First-principles data

Th3B2C3 in P2/m
functional: DFT (r2SCAN)
N_6d(EF) of Th in states/(eV·Th atom): 0.26
N_5f(EF) of Th in states/(eV·Th atom): 0.15
N_2p(EF) of B in states/(eV·B atom): 0.18
N_2p(EF) of C in states/(eV·C atom): 0.22

HfTaSi2As2 in P4mm
functional: DFT (r2SCAN)
unsigned quadrupole coupling constant (QCC) of Ta: 967 MHz
highest Ta NQR frequency: 207 MHz
Si-site Vzz: -4.85 ×10²¹ V/m²
asymmetry parameter η of the Si EFG tensor: 0.01

Cs2CuMnCl6 in P4/nmm
functional: r2SCAN+U+rVV10 shifted to the HSE06 gap
calculated excess of the optical onset over the energy gap: 0.13 eV
E_onset (direct absorption, α = 10/μm): 1.86 eV
direct absorption coefficient at 589 nm: 22 per μm
η_max of an ideal 0.5 μm thick solar cell (direct transitions only): 25.1 %

Fe2Rh6B in Fm-3m
functional: DFT (r2SCAN)
nearest-neighbour Rh–B distance: 2.01 Å
nearest-neighbour Fe–Rh distance: 2.75 Å

KCaF3 in Pnma
functional: r2SCAN shifted to the HSE06 gap
long-wavelength refractive index: 1.41
high-frequency dielectric constant: 1.99
index of refraction n for 589 nm light: 1.42
long-wavelength birefringence: 0.001
optical anisotropy Δn (589 nm): 0.001
Abbe number: 100
measured: refractive index = 1.388 (at 589 nm)

SrLa2Au in P4mm
functional: DFT (r2SCAN)
magnetisation μ0M: 0.11 T
spin polarisation P(EF): 4 %

NiCr2Se4 in C2/m
functional: DFT (r2SCAN)
effective mass of holes in the b direction: 0.59 m₀
hole effective mass perpendicular to the ab plane: 0.63 m₀
mh* along a: 2.5 m₀

Sr3Ga3NbSi2O14 in P321
functional: DFT (r2SCAN)
∂Eg/∂p: 25.9 meV/GPa
calculated band gap volume deformation potential: -2.67 eV
calculated aV (lowest direct gap): -2.15 eV
B: 103 GPa

ordered In0.5Ga0.5Br2 in P2/c
functional: r2SCAN+rVV10
energy above the convex hull: 0.0 meV atom⁻¹
cohesive energy Ec: 2.83 eV/atom
D_calc: 4.21 g cm⁻³

AlSiS3 in P-31m
functional: r2SCAN+rVV10
in-plane electron effective mass m*ab: 0.39 m₀
electron effective mass along the c axis: 0.59 m₀

CaLaCr2O6 in Pmn21
functional: r2SCAN+U shifted to the HSE06 gap
long-wavelength refractive index: 2.70
high-frequency dielectric constant: 7.30
long-wavelength birefringence: 1.084
optical anisotropy Δn (589 nm): 1.415
E_onset (direct absorption, α = 1/μm): 1.68 eV
calculated excess of the optical onset over the energy gap: 0.03 eV

ZnCoO(PO4) in P-1
functional: r2SCAN+U shifted to the HSE06 gap
long-wavelength refractive index: 2.04
high-frequency dielectric constant: 4.16
index of refraction n for 589 nm light: 2.21
long-wavelength birefringence: 0.415
optical anisotropy Δn (589 nm): 0.662
E_onset (direct absorption, α = 1/μm): 2.75 eV

IrPSe in P21/c
functional: DFT (r2SCAN)
electron effective mass along the b axis: 0.60 m₀
electron effective mass along a direction 6° from [100]: 0.74 m₀
electron effective mass at 6° from c*: 1.3 m₀

CaLaIn2 in Fm-3m
functional: DFT (r2SCAN)
mean Bader effective charge QB of Ca: 1.32 e
mean Bader effective charge QB of La: 1.22 e
mean Bader effective charge QB of In: -1.27 e

BaPdPtO6 in P312
functional: DFT (r2SCAN)
Bader volume averaged over Ba sites: 25.8 Å^3
Bader volume averaged over Pd sites: 10.8 Å^3
Bader volume averaged over Pt sites: 11.7 Å^3
Bader volume averaged over O sites: 14.6 Å^3

Cs2Tl2IrO4 in C2/m
functional: DFT (r2SCAN)
Neel temperature: 67 K
mean-field estimate of the ordering temperature: 95 K
paramagnetic Curie temperature θp: -77 K
magnon bandwidth: 20 meV
highest magnon speed: 15 km s⁻¹
smallest spin wave velocity: 5.6 km s⁻¹